LDA run on rhombohedral ordered Al0.5In0.5N (R-3m, #166) finished: lattice constant a = 3.053 Å, lattice constant c = 15.16 Å, density = 6.909 g/cm³, mean distance to the nearest neighbour = 2.124 Å, shortest distance from Al to its first shell of neighbours = 2.076 Å, longest distance from Al to its first shell of neighbours = 2.076 Å
optB86b-vdW run on monoclinic ordered Hf0.25Ti0.75O2 (C2/m, #12), -1.5% uniaxial strain along [001] finished: computed smallest direct gap = 1.889 eV
PBE run on K2CuAs (Cmcm), -1.5% biaxial strain in the (001) plane finished: lowest optical phonon at the zone centre (negative if imaginary) = 60.73 cm⁻¹
PBEsol run on orthorhombic AlYO3 (Imma, #74), +2% biaxial strain in the (001) plane finished: lattice constant a = 5.301 Å, lattice constant b = 7.563 Å, lattice constant c = 5.182 Å, density = 5.240 g/cm³, mean distance to the nearest neighbour = 1.969 Å, shortest distance from Al to its first shell of neighbours = 1.895 Å; vs measured: unstrained AlYO3 (perovskite, Pnma): density 5.35 g/cm³ (from unit-cell volume)